Calculated properties

1. CaIrTeO6 (space group P-31c): DFT-r2SCAN max. atomic-sphere spin moment ms 0.46 Bohr magnetons